Simulation summary

| compound | symmetry | system | method | result |
|---|---|---|---|---|
| monoclinic Fe6CoNi5 | P2/m, #10 | at 9 GPa | DFT-LDA | D(E) averaged from about 0.4 eV below to about 0.4 eV above EF 1.097 states/eV per atom; spin polarization around the Fermi energy 0.96 %; maximum atom-resolved spin moment 2.365 μB |
| Mg4Ta2Ni3Pd3 | P4/mmm | - | rev-vdW-DF2 | D(E) averaged from about 0.4 eV below to about 0.4 eV above EF 0.544 states/eV per atom |
| FePt3Pd8 | P2/m | on the lattice of FePt3Ni8 | DFT (r2SCAN) | D(E) averaged from about 0.4 eV below to about 0.4 eV above EF 0.919 states/eV per atom; spin polarization around the Fermi energy -12.21 %; maximum atom-resolved spin moment 3.237 μB |
| orthorhombic Zr2Ti2Fe2As3 | Amm2, #38 | - | r2SCAN+rVV10 | D(E) averaged from about 0.4 eV below to about 0.4 eV above EF 0.833 states/eV per atom |